{"formula": "a-InGaZnO4 (cooling rate 3 K/ps)", "case": "O atom (bonded to 2 Ga and 1 Zn; 2.99 Å from the defect) at an O vacancy holding two H (charge 0; as two H on metals; the missing O was bonded to 1 In, 1 Ga and 1 Zn; nearest metals Zn at 2.1 Å, In at 2.1 Å, Zn at 2.7 Å, Ga at 3.0 Å and Ga at 3.1 Å)", "xc": "r2SCAN", "remark": "not checked against measurements; a learned potential made the glass; with the core hole its sign may differ", "initial-state O 1s binding-energy shift (relative to its element's mean in the defect-free film) [eV]": -0.46, "initial-state O 1s binding-energy shift (relative to the same atom without the defect) [eV]": -0.07}